Q: What does DFT (r2SCAN) give for Ga4AlP4As (No. 8)?
A: The lattice constant a is 12.89 Å, the lattice constant b is 3.887 Å, the lattice constant c is 9.518 Å, the density is 4.039 g/cm³, the mean distance to the nearest neighbour is 2.368 Å and the β of the conventional cell is 119.5 °.